Simulation summary

Compound; Space group; System; Theory; Result
MoWSeS3; #156; -; r2SCAN+D4; magnetic moment 0.00 μB per atom
Ga2CoY; #63; compare: mixture; PBE; "DFT-PBE atomic volume 17.46 Å^3/atom; formation energy (DFT-PBE) -0.535 eV atom⁻¹"